Computed values

Within transition-state theory on RPBE//r2SCAN+rVV10, the etch step (*O)SiF3 + HCl(g) → *OH + SiClF3(g) (HCl breaking the last Si-O back bond; once the site has reacted with 2 HF) on hydroxylated α-cristobalite SiO2(101) with 4.9 single silanols per nm² (1.63 nm² cell) (remark: r2SCAN+rVV10 missed its lab check on barriers) is found to have a log10 of the reaction rate per free site (s⁻¹) from the gas at 1 Torr and 25 °C of -23.8, a log10 of the reaction rate per free site (s⁻¹) from the gas at 1 Torr and 250 °C of -12.8, a log10 of the reaction rate per free site (s⁻¹) from the gas at 1 Torr and 600 °C of -6.8 and a log10 k (k in s⁻¹) at 25 °C, starting from the adsorbed state of -16.4.
Within HSE06 on r2SCAN geometries, an In atom (bonded to 6 O; 3.58 Å from the defect) at an O vacancy holding one H (charge -1; as H on metal; the missing O was bonded to 1 In, 1 Ga and 1 Zn; nearest metals Zn at 1.6 Å, In at 2.0 Å, Ga at 2.5 Å, Zn at 3.1 Å and Zn at 3.5 Å) in amorphous InGaZnO4 (cooled at 270 K/ps) (remark: such values missed their lab check, which had only other elements; a learned potential made the glass; it may ionize in a larger cell; metals trap two of the electrons, and in HSE06 such forms are almost never as stable as charge +1; includes a lasting rearrangement of the glass) is found to have a quadrupole coupling constant C_Q of ¹¹⁵In of 327 MHz.
Within rev-vdW-DF2, solid C2H8GeO (SMILES CO[CH2][GeH3]) (molecular crystal, space group Pna21, 8 formula units per primitive cell, hypothetical packing copied from the Si analogue) is found to have a mean Ge-C bond length of 1.968 Å, a closest approach of germanium and hydrogen atoms in different molecules of 2.99 Å, a shortest intermolecular Ge···Ge distance of 4.33 Å and a closest approach of germanium and carbon atoms in different molecules of 3.82 Å.
Within ωB97M-V/SMD//B3LYP-D4, the aqueous cleavage of the In-N bond of [In(OH)3-NH2]⁻ (a cluster model of InN in an alkali) by water (3 further explicit waters, in pure water, hydrolysis) (remark: this method missed its lab check; the change with temperature is unreliable; the metal has fewer neighbors than in many solids, so may react far more easily than its film; the metal may hold too few waters; ωB97M-V's barriers on metals are below measured ones) is found to have a Gibbs free energy barrier at 80 °C (largest rise from the reactants or any preceding minimum) of 28.4 kJ mol⁻¹, a log10 of the per-bond transition state theory rate in s⁻¹ at 80 °C in pure H2O of 8.7, a Gibbs free energy barrier at 160 °C (largest rise from the reactants or any preceding minimum) of 28.2 kJ mol⁻¹ and a log10 of the per-bond transition state theory rate in s⁻¹ at 160 °C in pure H2O of 9.6.
An In atom (neighbours O at 2.01, 2.07, 2.08 and 2.13 Å; nearest metal In at 3.19 Å; 2.87 Å from the defect) at an O vacancy (charge +1; the missing O was bonded to 3 In and 1 Zn; nearest metals In at 1.7 Å, Zn at 2.4 Å, In at 2.7 Å, In at 2.9 Å and In at 2.9 Å) in non-crystalline In-Zn oxide of metal composition In:Zn = 5:1 was studied in HSE06 on r2SCAN geometries (remark: a learned potential made the glass; it may ionize in a larger cell; this form is never the stable one in HSE06), where its l = 0 component of the spin population in the atom's PAW augmentation sphere equals 0.006 electrons, its p-electron spin moment of the atom within its PAW sphere equals 0.000 electrons and its net spin of d character in the atom's projector augmented-wave sphere equals 0.000 electrons.
Within r2SCAN-D4//ωB97X-D3(BJ), the gas-phase dissociative ionization e⁻ + TiF4(SMe2) → TiF4⁺ + Me2S + 2 e⁻ (remark: not checked against measurements) is found to have a thermochemical threshold Eth(0 K) of 14.89 eV.
Within ωB97X-D3(BJ), gaseous RuH(cymene)(OH) (cymene: p-cymene) is found to have a permanent dipole moment of 3.69 D.
Within r²SCAN, an In atom (neighbours O at 2.09, 2.13, 2.15, 2.21, 2.28 and 2.41 Å; nearest metal Ga at 3.15 Å; 5.06 Å from the defect) at an O vacancy (charge +1; the missing O was bonded to 2 Ga and 1 Zn; nearest metals Ga at 1.7 Å, Zn at 2.0 Å, Ga at 2.6 Å, Zn at 3.4 Å and Ga at 3.5 Å) in a-In–Ga–Zn–O with cation ratio In:Ga:Zn = 1:2:1 (remark: not checked against measurements; a learned potential made the glass; this method's Ga and In couplings were 30 to 70% too small in two measured radicals; the isotropic part lacks core polarization; this form is never the stable one in HSE06) is found to have a ¹¹⁵In isotropic hyperfine coupling constant of 44.4 MHz, a smallest-magnitude principal value of the ¹¹⁵In hyperfine tensor of 42.5 MHz, a principal ¹¹⁵In hyperfine coupling constant of intermediate magnitude of 42.8 MHz and a ¹¹⁵In HFCC (largest-magnitude principal component) of 47.9 MHz.
A neutral Zn atom on Ga's site in clean GaAs(111)B-2×2 (1.66 nm² cell) was studied in r2SCAN+rVV10, where its mean Zn–host bond distance with Zn in the 2nd atomic layer equals 2.45 Å, its mean length of the Zn atom's bonds to the host (in the fourth atomic layer) equals 2.44 Å and its average bond length between a Zn atom in the sixth atomic layer and its host neighbors equals 2.43 Å.
Within PBE0-D3(BJ)/SMD//B3LYP-D4, hydrolytic cleavage of the silicon–oxygen bond of the SiO2 model compound Si(OSiH3)(OH)2-OSiH3 facilitated by aqueous H3PO4 (3 further explicit waters, etchant at 1 mol/L, associative path) (remark: this method missed its lab check) is found to have a Gibbs free energy barrier at 25 °C (largest rise from the reactants or any preceding minimum) of 80.7 kJ mol⁻¹ and a common logarithm of the transition-state theory (TST) rate per bond per second in 1 molar etchant at 25 °C of -1.3.
Within HSE, Na substituting for In in bixbyite indium oxide (Ia-3) (charge -1, spin 1/2, on the In site with 6 O at a mean 2.18 Å, about C1 symmetry, nucleus: Na with 6 O at 2.29 to 2.48 Å, part of the defect, 2.48 Å from the atom with the most spin) (remark: this charge is never the stable one) is found to have a ²³Na NQCC of 3.36 MHz, an EFG asymmetry parameter η of 0.37 and a spin-up minus spin-down electron count in the atom's Voronoi cell of 0.002 electrons.
Within r2SCAN+rVV10, wurtzite Al0.75Sc0.25N with O on 6.25% of the anion sites and compensating vacancies on 2.08% of the cation sites ((0001) film at -1% biaxial strain, one quasi-random Al35Sc12N45O3 cell, single domain) (remark: not checked against measurements) is found to have an elastic stiffness C11 of 328 GPa, an elastic stiffness C12 of 155 GPa, an elastic stiffness C13 of 123 GPa, an elastic stiffness C33 of 275 GPa and an elastic stiffness C44 of 94 GPa.